r2SCAN on HSE06 geometries gives a substitutional Mg impurity neighboring a substitutional N impurity in diamond (carbon) (charge 0, spin 1/2, about Cs symmetry, nucleus: C with 4 C at 1.48 to 1.55 Å, 1.48 Å from the atom with the most spin) (remark: in a test radical the isotropic part was over 25% off the all-electron value) an A_iso(¹³C) of -15.8 MHz and a b(¹³C) (where A∥ = a + 2b) of 1.67 MHz.
r2SCAN on HSE06 geometries predicts that Mg on Si's site next to interstitial F in 4H-SiC (space group P63mc) (4H polytype, charge 0, spin 1/2, on the quasi-cubic site of Si, about Cs symmetry, nucleus: C with 4 Si at 1.87 to 1.90 Å, 2.8 Å from the atom with the most spin, mean of 2 alike) (remark: in a test radical the isotropic part was over 25% off the all-electron value) has an A_iso(¹³C) of 15.8 MHz and a b(¹³C) (where A∥ = a + 2b) of 5.77 MHz.